Zr₃C₂Sn (#194), Sc_Zr center (3-fold site), 1/18 substitution / MS-PBEl / density of states within about 0.4 eV of the Fermi level 0.247 states/eV per atom